Computed values

Ta(NH)F4 adsorbed on N-terminated ε-TaN(10-11) by rev-vdW-DF2 (remark: some starts fell apart, so it may be short-lived) => N-H bond length within the adsorbate 1.03 Å
Mo(HBr)(NH2)Br3 adsorbate on the mixed molybdenum/nitrogen termination of beta-Mo2N(001) by rev-vdW-DF2 (remark: some starts fell apart, so it may be short-lived) => N-H bond length within the adsorbate 1.03 Å
CCNH on Ni/Si-terminated NiSi(111) by rev-vdW-DF2 => N-H bond length within the adsorbate 1.03 Å
CH3C(CH)NH* on Si-terminated CoSi2(111) by rev-vdW-DF2 => N-H bond length within the adsorbate 1.02 Å
Ti(NH2)Cl4 on N/Ti-terminated TiN(100) by rev-vdW-DF2 => N-H bond length within the adsorbate 1.02 Å
Hf(NH)I on Hf/N-terminated HfN(100) by rev-vdW-DF2 (remark: the program warned about an electronic state) => N-H bond length within the adsorbate 1.02 Å
CH2NH on Al/Sc-terminated Al3Sc(111) by rev-vdW-DF2 => N-H bond length within the adsorbate 1.02 Å